Computed values

In the lab, ZnTe (F-43m) shows a band gap of 2.3 eV (300 K). According to PBE+D3(BJ), ZnTe in F-43m has a computed smallest direct gap of 1.275 eV.